{"formula": "a free-standing (001) film of 5 cation layers cut from polar orthorhombic (Pca21) Hf0.5Zr0.5O2", "case": "polar axis c, Hf and Zr in alternate planes, bare, faces named by its polarization as cut", "xc": "one-shot HSE06 on r2SCAN+rVV10 orbitals and geometries", "remark": "not checked against measurements; the film left that phase as it relaxed, and what it became depends on the search; the k-mesh can miss a band edge", "ionization potential E_vac − E_VBM at the positively polarized surface [eV]": 8.14, "IP (P⁻ surface) [eV]": 8.09, "χ (P⁺ surface) [eV]": 2.83, "depth of the conduction band minimum below the vacuum level of the negative polar face [eV]": 2.79, "calculated band gap (counting any surface states) [eV]": 5.31}